Calculations on RhFe4 (R-3m) with r2SCAN yield an EFG tensor eigenvalue V_zz for Rh of 0.19 ×10²¹ V/m² and a Rh-site field-gradient asymmetry parameter of 0.00.